First-principles data

r2SCAN with HSE06 band edges gives Sr substituting for Si in 4H-SiC (site 2a, first coordination shell 4 × C, average site–C distance 1.88 Å) (remark: such peaks were too low in GaN) a photoluminescence peak energy for radiative recombination of a conduction-band electron with the defect in charge state 0 of 1.37 eV. r2SCAN with HSE06 band edges + a polaron self-interaction correction gives Na substituting for Al in ordered Sc0.125Al0.875N in Cm (ordered alloy, Wyckoff position 2a, coordinated by 4 N at an average distance of 1.91 Å) (remark: a lower state may be missing; such peaks were too low in GaN) a photoluminescence peak energy for radiative recombination of a conduction-band electron with the defect in charge state -1 of 2.58 eV. r2SCAN with HSE06 band edges predicts that N on O's site in ferroelectric LiTaO3 in R3c (remark: such peaks were too low in GaN; this method missed its lab check on levels) has a photoluminescence peak energy for radiative recombination of a conduction-band electron with the defect in charge state 0 of 1.97 eV. r2SCAN+rVV10 with HSE06 band edges predicts that Ta substituting for In in ordered In0.75Al0.25As in P-43m (chemically ordered alloy) (remark: such peaks were too low in GaN) has a photoluminescence peak energy for radiative recombination of a conduction-band electron with the defect in charge state +2 of 0.55 eV. r2SCAN with HSE06 band edges predicts that the Fe interstitial in wurtzite GaN in P63mc (remark: a lower state may be missing; such peaks were too low in GaN) has a vertical emission energy for radiative hole capture by the +1 state of 1.09 eV. r2SCAN with HSE06 band edges + a polaron self-interaction correction predicts that the F interstitial in wurtzite ZnO (remark: a lower state may be missing; such peaks were too low in GaN) has a photoluminescence peak energy for radiative recombination of a conduction-band electron with the defect in charge state 0 of 0.64 eV. r2SCAN with HSE06 band edges gives the P interstitial in trigonal YOF (remark: a lower state may be missing; such peaks were too low in GaN) a photoluminescence peak energy for radiative recombination of a conduction-band electron with the defect in charge state +2 of 2.30 eV. r2SCAN with HSE06 band edges predicts that Cu substituting for Ti in tetragonal PbTiO3 in P4mm (remark: such peaks were too low in GaN; this method missed its lab check on levels) has a vertical emission energy for radiative hole capture by the -3 state of 1.24 eV.